Formula & Symmetry & Functional & Net magnetic moment [μB/atom] \\
\hline
Rb$_2$LiFeAs$_2$ & No. 72 & r2SCAN+rVV10 & 0.0 \\
Ra2LaAmO6 & I4/m & r2SCAN & 0.0 \\
MnRh4CuIn2 & P4/mmm & r2SCAN & 0.0 \\
Sc$_3$Mg & No. 194 & r2SCAN & 0.4 \\
La$_4$Bi$_2$N & No. 11 & r2SCAN+rVV10 & 0.1 \\
PuCl$_2$ & No. 164 & r2SCAN+rVV10 & 2.0 \\
KTlPuBr6 & P-31c & r2SCAN+rVV10 & 0.4 \\
CsUPuO$_6$ & No. 74 & r2SCAN & 0.3 \\
Rb$_3$LiU$_2$Se$_6$ & No. 12 & r2SCAN+rVV10 & 0.3 \\
ScNi$_9$Zn$_2$ & No. 123 & r2SCAN & 0.3 \\
BaRuTaO$_6$ & No. 149 & r2SCAN & 0.0 \\
NiCr$_2$Te$_2$ & No. 72 & r2SCAN+rVV10 & 0.0 \\
CoRhPt$_2$ & No. 65 & r2SCAN & 0.8 \\
Ni$_5$Ir & No. 38 & r2SCAN & 0.8 \\
NiFeSi$_2$O$_6$ & No. 15 & r2SCAN+U & 0.0 \\
CrSn(BO$_3$)$_2$ & No. 2 & r2SCAN+U & 0.0 \\